Simulation summary

When orthorhombic ZnTiNiO4 (Imma) is calculated with DFT-HSE06, the largest atomic spin magnetic moment is 1.698 μ_B.
We ran r2SCAN+rVV10 on orthorhombic CoNi3O4 (Cmmm) (+1% [001] uniaxial strain) and found that its largest atomic spin magnetic moment is 2.583 μ_B.